DFT results

crystal & space group & system & functional & remark & γ$_{surf}$ [J/m^2] \\
\hline
Ti4AuZn & P4/mmm & (110) surface, 6.4 Å film & r²SCAN+SOC & doubtful: it includes the strain energy of another functional's geometry & 2.10 \\
Rb2PdF6 & Fm-3m & (111) surface, 14.8 Å film & r²SCAN+D3(BJ)-ATM & - & 0.19 \\